Computed values

Task: estimate the r2SCAN+rVV10 result for amorphous Si46Ge29Al13B12 oxide (remark: a learned potential made the glass).
Answer: constant-volume specific heat (harmonic approximation, 500 K) 0.834 J g⁻¹ K⁻¹ and constant-volume specific heat (harmonic approximation, 600 K) 0.884 J g⁻¹ K⁻¹

Q: What does r2SCAN+rVV10 give for amorphous Si₀.₅Al₀.₃₆Ti₀.₁₄O₁.₈₂ (remark: a learned potential made the glass)?
A: The constant-volume specific heat (harmonic approximation, 100 K) is 0.256 J g⁻¹ K⁻¹, the constant-volume specific heat (harmonic approximation, 150 K) is 0.412 J g⁻¹ K⁻¹, the constant-volume specific heat (harmonic approximation, 200 K) is 0.543 J g⁻¹ K⁻¹, the constant-volume specific heat (harmonic approximation, 250 K) is 0.652 J g⁻¹ K⁻¹, the constant-volume specific heat (harmonic approximation, 300 K) is 0.740 J g⁻¹ K⁻¹ and the constant-volume specific heat (harmonic approximation, 400 K) is 0.870 J g⁻¹ K⁻¹.

Q: What does r2SCAN with HSE06's shift give for amorphous silicon magnesium boron oxynitride (Si₀.₆₈Mg₀.₂₆B₀.₀₆O₀.₄₅₂N₀.₈₃₉) (remark: a learned potential made the glass)?
A: The theoretical optical gap E_opt from Tauc extrapolation is 4.998 eV and the RI at 633 nm is 1.844.

Q: What does r2SCAN+rVV10 give for amorphous Y₀.₅₅Zr₀.₂₅Al₀.₂O₁.₆₃ (remark: a learned potential made the glass)?
A: The density (d) is 4.930 g/cm^3, the Young's modulus is 129.068 GPa, the average cation coordination number is 6.022, the bond length averaged over all bonds is 2.183 Å and the energy of formation is -3.678 eV atom⁻¹.

Task: estimate the r2SCAN result for amorphous indium gallium oxide (In₀.₈Ga₀.₂O₁.₅) (remark: a learned potential made the glass).
Answer: static k value 16.454

Task: estimate the r2SCAN+rVV10 result for amorphous Hf₀.₅₅Ta₀.₂₇Si₀.₁₈O₂.₁₄ (remark: a learned potential made the glass).
Answer: constant-volume specific heat (harmonic approximation, 500 K) 0.364 J g⁻¹ K⁻¹ and constant-volume specific heat (harmonic approximation, 600 K) 0.379 J g⁻¹ K⁻¹

Q: What does r2SCAN+rVV10 give for amorphous Sn₀.₄₈Zn₀.₃₄W₀.₁₈O₁.₈₄ (remark: a learned potential made the glass)?
A: The electronic dielectric constant εel is 4.10 and the ε_static is 14.8.

Q: What does r2SCAN give for amorphous Se₀.₇₈S₀.₁₇Ge₀.₀₅ (remark: a learned potential made the glass)?
A: The static k value is 7.339.

Task: estimate the r2SCAN+rVV10 result for amorphous Si36Al32Ti25P7 oxide (remark: a learned potential made the glass).
Answer: constant-volume specific heat (harmonic approximation, 100 K) 0.255 J g⁻¹ K⁻¹, constant-volume specific heat (harmonic approximation, 150 K) 0.408 J g⁻¹ K⁻¹, constant-volume specific heat (harmonic approximation, 200 K) 0.536 J g⁻¹ K⁻¹, constant-volume specific heat (harmonic approximation, 250 K) 0.640 J g⁻¹ K⁻¹, constant-volume specific heat (harmonic approximation, 300 K) 0.725 J g⁻¹ K⁻¹ and constant-volume specific heat (harmonic approximation, 400 K) 0.849 J g⁻¹ K⁻¹

Q: What does r2SCAN give for amorphous Sn₀.₆₅Hf₀.₂₈Zn₀.₀₇O₁.₉₃ (remark: a learned potential made the glass)?
A: The static k value is 15.929.

Q: What does r2SCAN+rVV10 give for amorphous Hf₀.₆₇Al₀.₃₃O₁.₈₃ (remark: a learned potential made the glass)?
A: The electronic dielectric constant εel is 3.89 and the ε_static is 16.1.

Q: What does r2SCAN+rVV10 give for amorphous As16Ge15Te69 (remark: a learned potential made the glass)?
A: The mass per unit volume is 5.39 g/cm^3.